Q: What does DFT-HSE06 give for an O vacancy with added F near the interface of SiO2 on the polar faces of GaN (0.7 Å into the amorphous SiO2 from interface 1, the Ga face, (0001), of GaN against SiO2) (remark: one site in one model; shallow levels aren't counted)?
A: The most stable defect charge state with the Fermi energy at the valence-band maximum of GaN is 1 e and the favored charge state under n-type-limit conditions, EF = EC of GaN is 0.00 e.